1. NH2-terminated α-cristobalite SiO2(101) (4.9 NH2/nm²), reaction N-H* + SiMe3(NMe2) → N-SiMe3* + HNMe2 (SiMe3(NMe2) = (dimethylamino)trimethylsilane), 1.63 nm² supercell: HSE06-D3(BJ)//r2SCAN+rVV10 (remark: r2SCAN+rVV10 missed its lab check on barriers; the slab has a lower form; the surface is metastable, as it has a lower form) activation barrier (from the adsorbed state) 1.35 eV, transition-state energy (relative to the separated reactants) 0.64 eV
2. otherwise clean Ge(001)-(2×1) with a Si top layer, reaction H* + H* → H2(g) (recombinative desorption) at the two atoms of one dimer (Si-H and Si-H), 2.56 nm² surface cell: rev-vdW-DF2//r2SCAN+rVV10 (remark: r2SCAN+rVV10 missed its lab check on barriers) activation barrier 2.27 eV, reverse barrier (from the adsorbed products) 0.56 eV
3. hydroxylated α-Al2O3(0001) surface (15.3 bridging OH nm⁻²), reaction O-H* + AlH3(NEtMe2) → O-AlH2(NEtMe2)* + H2 (first ligand exchange), 1.37 nm² surface cell: rev-vdW-DF2//r2SCAN+rVV10 (remark: r2SCAN+rVV10 missed its lab check on barriers) activation barrier (from the adsorbed state) 0.64 eV, transition-state energy (relative to the separated reactants) -0.40 eV, reverse barrier (from the adsorbed products) 0.91 eV
4. Si(111), with one H on each top Si atom, etch step (*Si)3Si• + CHF3(g) → (*Si)3SiF + CHF2(g) (the dangling bond taking F from CHF3), 1.15 nm² cell: RPBE//r2SCAN+rVV10 (remark: r2SCAN+rVV10 missed its lab check on barriers; semilocal DFT tends to lower or remove radicals' barriers) activation barrier (from the adsorbed state) 1.03 eV, transition-state energy (relative to the separated reactants) 1.13 eV, reverse barrier (from the adsorbed products) 1.30 eV, overall barrier (largest rise from any state to a later one, desorption included) 1.13 eV
5. hydroxylated bixbyite In2O3(111) with 3.4 bridging OH/nm², reaction OH* + aniline → NHPh* + H2O (surface group's replacement), 1.78 nm² surface cell: HSE06-D3(BJ)//r2SCAN+rVV10 (remark: not checked against measurements; a higher saddle may lie on the way; the product isn't quite the equation's) activation barrier (from the adsorbed state) 0.79 eV, transition-state energy (relative to the separated reactants) -0.99 eV, reverse barrier (from the adsorbed products) 0.04 eV, overall barrier (largest rise from any state to a later one, desorption included) 1.93 eV
6. bilayer-stepped 4H-SiC(000-1):H surface, reaction Al(CH3)3(g) + H* → Al(CH3)2* + CH4(g) (exchange with a surface group; the two bonds swap partners) at a surface Si atom at a step's edge, 2.62 nm² surface cell: ωB97M-V//r2SCAN+rVV10 with a CCSD(T) cluster correction (remark: not checked against measurements) activation barrier (from the adsorbed state) 2.06 eV, transition-state energy (relative to the separated reactants) 1.30 eV, reverse barrier (from the adsorbed products) 1.69 eV, overall barrier (largest rise from any state to a later one, desorption included) 2.06 eV
7. fluorinated β-phase Ga2O3(010) with 11.6 F per square nanometre, ligand transfer F* + SiCl4 → Cl* + SiFCl3, which hands Cl to a top Ga atom (originally bonded to 3 F and 2 O; already with 2 Cl in place of as many F), 1.37 nm² surface cell: rev-vdW-DF2//r2SCAN+rVV10 (remark: r2SCAN+rVV10 missed its lab check on barriers; the surface is metastable, as it has a lower form) activation barrier (from the adsorbed state) 2.13 eV, transition-state energy (relative to the separated reactants) 1.64 eV, overall barrier (largest rise from any state to a later one, desorption included) 2.13 eV
8. β-Si3N4(0001) substrate with reactive-site densities of 6.0 NH2/nm² and 6.0 NH/nm², reaction N-W(NtBu)2(NMe2)* + NH3 → N-W(NtBu)2(NH2)* + HNMe2 (co-reactant's ligand exchange; following N-H* + W(NtBu)2(NMe2)2 → N-W(NtBu)2(NMe2)* + HNMe2; the grafted W is bonded to one NH of the surface), 1.50 nm² surface cell: rev-vdW-DF2//r2SCAN+rVV10 (remark: r2SCAN+rVV10 missed its lab check on barriers) activation barrier (from the adsorbed state) 1.02 eV, transition-state energy (relative to the separated reactants) 0.76 eV, reverse barrier (from the adsorbed products) 0.77 eV, overall barrier (largest rise from any state to a later one, desorption included) 1.02 eV
9. clean Ru(0001), reaction C2H5O* + H2O → EtOH + OH* at a full inhibitor layer of ethanol (bound by EtOH → C2H5O* + ½ H2; 5.7 per nm²), 1.57 nm² supercell: RPBE//r2SCAN+rVV10 (remark: r2SCAN+rVV10 missed its lab check on layers' densities and losses; a barrierless path may exist; includes a rearrangement of the surface) activation barrier (from the adsorbed state) 0.32 eV
10. bare TiSi2(001) in the C54 phase, reaction Mo(cht)(CO)3 → C10H7MoO3* + H* (by C-H scission; Mo(cht)(CO)3 = tricarbonyl(cycloheptatriene)molybdenum), 1.57 nm² supercell: rev-vdW-DF2//r2SCAN+rVV10 (remark: r2SCAN+rVV10 missed its lab check on barriers; a lower path may exist; a lower, reacted state exists; includes a rearrangement of the surface; other bonds change too; the adsorbed molecule has a nearly broken bond; the slab has a lower form) activation barrier (from the adsorbed state) 1.09 eV
11. Ge(001) 2×1 surface without co-adsorbates, reaction GeH2* → Ge* + H2(g) (elimination from an adsorbed fragment; the group's H leaves with one of its own H atoms) bridging neighbouring atoms of two dimers in one row (Ge and Ge), 2.56 nm² surface cell: RPBE//r2SCAN+rVV10 (remark: not checked against measurements; a higher saddle may lie on the way; other bonds change too; the surface rearranged as it relaxed) activation barrier 1.24 eV, reverse barrier (from the adsorbed products) 0.31 eV
12. clean Cu(111), reaction C2H5S* + H2 → EtSH + H* at a full inhibitor layer of ethanethiol (bound by EtSH → C2H5S* + ½ H2; 6.1 per nm²), 1.48 nm² supercell: optB88-vdW//r2SCAN+rVV10 (remark: r2SCAN+rVV10 missed its lab check on layers' densities and losses; a higher saddle may lie on the way) activation barrier (from the adsorbed state) 1.09 eV, transition-state energy (relative to the separated reactants) 1.04 eV
13. pristine (100) surface of TiN, reaction [C4H9S]* + Zr(NMe2)4 → NMe2* + [C4H9S]Zr(NMe2)3 (Zr(NMe2)4 = tetrakis(dimethylamido)zirconium) at a full inhibitor layer of butanethiol (bound by BuSH → C4H9S* + ½ H2; 5.6 per nm²), less one molecule per cell,, 1.78 nm² supercell: rev-vdW-DF2//r2SCAN+rVV10 (remark: not checked against measurements; a higher saddle may lie on the way; from a constrained structure, not a true saddle; its electronic state is in doubt; the reference layer relaxed to a lower form) activation barrier (from the adsorbed state) 3.53 eV